hybrid DFT (HSE06) run on hexagonal Ni6HfGe6 (10-11) surface (P6/mmm), d_slab = 11.4 Å finished: DOS within ~0.2 eV of EF = 0.397 states/eV per atom
HISS run on orthorhombic V5Ge (100) surface (Cmmm), d_slab = 10.3 Å finished: DOS within ~0.2 eV of EF = 0.518 states/eV per atom